{"formula": "La2YIn3SeS5", "sg": "Cm", "xc": "HSE", "energy of mixing from La2YIn3S6 and La2YIn3Se6 in the C2/m structure [meV/atom]": -1.852}